DFT results

crystal & space group & method & result \\
\hline
Sr2SiS4 & P21/m, monoclinic & r²SCANh & optical dielectric constant 4.24; lowest optical phonon frequency ω_opt(Γ) -30 1/cm; maximum phonon frequency ω_max at Γ (with NAC) 581 1/cm \\
Tl3GeTe3 & P-1, triclinic & Meep, on r²SCAN with the gap of HSE06 & efficiency η of a metalens zone (λ = 365 nm) 12.1 % \\